First-principles data

PBEsol on r²SCAN+rVV10 geometries gives perovskite-phase SrHfO3 with 1 hafnium substituted for strontium and 1 strontium vacancy for every 8 formula units (lowest arrangement found, stress-free, space group Pmm2, pseudocubic axes a ≤ b ≤ c) (remark: not checked against measurements) a ⟨Z*_aa⟩ of Sr of 2.39 e, a bb component of the Born effective charge tensor averaged over Sr sites of 2.53 e, a mean Sr Born charge Z* parallel to the c axis of 2.64 e, a ⟨Z*_aa⟩ of Hf of 5.75 e, a bb component of the Born effective charge tensor averaged over Hf sites of 5.37 e and a mean Hf Born charge Z* parallel to the c axis of 5.26 e.

transition-state theory on ωB97M-V//r²SCAN+rVV10 gives the reaction N-H* + HfCp(NMe2)3 → N-Hf(C5H5)(NMe2)2* + HNMe2 (HfCp(NMe2)3 = (cyclopentadienyl)tris(dimethylamido)hafnium) at a full inhibitor layer of 1,2,4-triazole (bound by triazole + NH2* → C2H2N3* + NH3; 3.4 per nm²), less one molecule per cell, on amorphous Si3N4 with 4.3 NH2 and 4.3 NH per nm² (1.16 nm² cell, gas at 10 Pa) (remark: not checked against measurements; a lower path may exist; an unconfirmed saddle; its edge-sharing tetrahedra may be unusually reactive; one patch of a glass that a learned potential made; the slab has a lower form; with estimated vibrations) an Arrhenius activation energy of the reaction from the adsorbed state at 250 °C of 1.37 eV, a lg(k/s⁻¹) for the reaction starting from the adsorbed state, 250 °C of -3.6, a log10 of the reverse rate constant in s⁻¹ at 250 °C of 10.6 and a log10 of the reactive sticking coefficient at 250 °C of -11.2.

r2SCAN predicts that an ordered alloy formed by replacing 1 out of every 4 Al atoms with Sc in AlN (aluminum nitride) (P6_3mc) (wurtzite-derived Al3ScN4 cell in P3m1, no net charge, (0001) planes fully occupied by scandium, shear loading along [-12-10] on (10-10), relaxed so that only the applied shear stress remains) has a d(Al–N) of the most stretched bond at shear strain γ = 17.5% of 1.979 Å, a d(Al–N) of the most stretched bond at shear strain γ = 21% of 1.987 Å, a d(Al–N) of the most stretched bond at shear strain γ = 22.8% of 1.990 Å and a d(Al–N) of the most stretched bond at shear strain γ = 24.5% of 1.992 Å.

r²SCAN+rVV10 gives TiCl4 on hydroxylated bixbyite In2O3(111) with 3.4 bridging OH per nm² (molecular adsorbate, areal density 0.56 nm⁻²) (remark: not checked against measurements; a bond of the surface opens) an adsorption energy E_ads (negative = exothermic) of -2.78 eV.

ωB97M-V//ωB97X-D3(BJ) gives gaseous AsOF2 (name: difluorooxoarsenic) an O 2p character of the excess-electron orbital in the relaxed anion of 63 %, an As 4s character of the excess-electron orbital in the relaxed anion of 12 %, a F 2p character of the excess-electron orbital in the relaxed anion of 11 %, an As 4p character of the excess-electron orbital in the relaxed anion of 9 % and a √⟨r²⟩ of the excess-electron orbital at the anion's equilibrium structure of 1.6 Å.

RPBE gives MgAlSi (magnesium aluminum silicide) (Pnma) (remark: not checked against measurements) a Sharvin conductance per unit area through the (111) plane of 0.586 ×10¹⁵ S/m² and an orientation-averaged ballistic conductance per unit area of 0.530 ×10¹⁵ S/m².

PBEsol on r²SCAN geometries gives an Cu atom occupying an W site in amorphous W2C (avg. over sites) (remark: not checked against measurements; a learned potential made the glass; some hops end in hardly any well; sites were chosen for an easy hop of the host's atom) an activation barrier for a jump into an adjacent vacant W site of 0.24 eV.

ωB97M-V//ωB97X-D3(BJ) predicts that the Cl⁻ + Mo(NH2)⁺ ion-pair channel of gas-phase MoCl(NH2) under electron impact (remark: not checked against measurements) has a thermochemical threshold at 0 K of 7.61 eV.